GW (G0W0 from HSE06) gives AlBiSe (space group Pnma, orthorhombic) an onset of the high-absorption region (α ≥ 10/μm) of 2.323 eV, an optical reflectivity at a wavelength of 589 nm of 32.95 %, a 193 nm refractive index of 1.488 and an extinction coefficient κ (λ = 193 nm) of 2.252.

PBEsol predicts that Be12Ti (space group I4/mmm) has a volume of 8.5 Å³ per atom.

r²SCAN+SOC gives triclinic C6H12AgN2O8 (space group P-1, no. 2) (P = 8 GPa) a theoretical electronic band gap of 0.00 eV.

Stillinger-Weber (force field) predicts that zinc-blende CdSe (space group F-43m) has a bulk modulus K of 54 GPa. Experiment gives CdSe (P63mc) a bulk modulus of 53.2 GPa (ultrasonics).

r2SCAN predicts that Li$_4$O$_5$U (space group I4/m, tetragonal) has a static relative permittivity of 16.2.

MACE-MPA-0 (machine-learned potential) predicts that NaO$_5$PZr (space group C2/c, monoclinic) (remark: without LO-TO splitting) has an ω$_{max}$(Γ) of 1038 cm^-1.

MACE-MPA-0 (machine-learned potential) gives Fe$_2$Pd$_8$Ru (space group C2/m, monoclinic) a lowest zone-centre optic mode frequency (negative when imaginary) of 89.03 cm^-1.

TASK predicts that Ag2SiSe3 (space group Cc) has an average electron effective mass of 0.26 m_e.